Calculated properties

| Crystal | Space group | System | Method | Remark | Magnetic moment per atom [μB per atom] |
|---|---|---|---|---|---|
| MoTlOCl4 | C2 | sheet, 1 layer | LDA | doubtful | 0.13 |